Computed values

When bis(ethylcyclopentadienyl)ruthenium adsorbed on a full inhibitor layer of benzotriazole (bound by benzotriazole + OH* → C6H4N3* + H2O; 2.1 per nm²) on amorphous SiO2 with 4.1 OH per 100 Å² of surface (supercell area of 1.45 nm²) is calculated with transition-state theory on rev-vdW-DF2//r2SCAN+rVV10 (remark: not checked against measurements; one patch of a glass that a learned potential made; the slab has a lower form; with estimated vibrations), the Arrhenius activation energy for molecular desorption (250 °C) is 0.85 eV, the common logarithm of k_des in s⁻¹ for the molecularly adsorbed species leaving intact at 150 °C is 8.1, the common logarithm of k_des in s⁻¹ for the molecularly adsorbed species leaving intact at 250 °C is 10.1 and the common logarithm of k_des in s⁻¹ for the molecularly adsorbed species leaving intact at 350 °C is 11.4.